Computed values

r²SCAN+rVV10 predicts that a single Ru adatom on 2 ML pseudomorphic Cu/Ru(0001) (remark: this method missed its lab check on metal adatoms; the adatom is metastable, as it's lower once it enters or rearranges the surface; the added element's arrangement is assumed) has an adsorption energy relative to the free atom (negative = bound) of -3.746 eV.

r²SCAN+rVV10 gives a single Cu adatom on Cu(100) (remark: this method missed its lab check on metal adatoms) an adsorption energy relative to the free atom (negative = bound) of -3.412 eV.